Simulation summary

According to OFR2, TaMoCr<sub>2</sub>C<sub>2</sub> (tantalum molybdenum chromium carbide) [Pm, monoclinic] has a density of states within about 0.4 eV of the Fermi level of 0.762 states/eV per atom.
At the MVS level, InCuYTbC [Pmmm, orthorhombic] (1 + 1 superlattice) shows a magnetic moment of 1.25 μB/atom.
At the r2SCAN level, TaNbCo8Cu2 [P-4m2] (2 + 2 superlattice) shows a formation energy of -0.01 eV/atom.
At the PBEsol level, PdNiTl<sub>2</sub>Cs<sub>2</sub>Se<sub>4</sub> [Pmn2<sub>1</sub>, orthorhombic] (2 + 2 superlattice) shows a volume of 28.4 Å³/atom.